First-principles data

Task: estimate the r²SCAN+rVV10 result for the Au_Ga defect in GaSb.
Answer: Bader charge of the Au atom in charge state -1 -0.64 e and Bader charge of the Au atom in charge state -2 -0.68 e